{"formula": "adamite (Zn2(AsO4)(OH))", "xc": "r²SCAN", "formation energy relative to the convex hull [meV/atom]": 0.0, "crystal binding energy relative to isolated atoms [eV atom⁻¹]": 3.97, "ρ [g/cm^3]": 4.45, "measured": "density = 4.475 g/cm³ (adamite, single crystal, synthetic crystals)"}
{"formula": "LuAcS3", "sg": "Cmcm, No. 63", "xc": "r²SCAN", "formation energy per atom [eV atom⁻¹]": -2.5}
{"formula": "MgFe2O4", "sg": "Fd-3m", "xc": "GW (G₀W₀@r²SCAN)", "theoretical smallest direct gap [eV]": 2.59, "bandgap calculated with spin–orbit coupling (SOC) [eV]": 2.59, "Z_VBM": 0.66, "renormalisation factor Z at the conduction-band minimum": 0.66}
{"formula": "NaAg2US4", "sg": "I-4m2, No. 119", "xc": "r²SCAN", "formation energy per atom [eV atom⁻¹]": -1.0}